Simulation summary

compound; case; theory; remark; charge state stable throughout the bixbyite In2O3 bandgap [e]
interstitial H near the interface of amorphous Al2O3 on bixbyite In2O3(001); 0.6 Å into the amorphous Al2O3 from interface 2, bonded to 1 O at charge +1, bonded to 2 Al at charge -1; TASK; "one site in one model; shallow levels aren't counted"; 1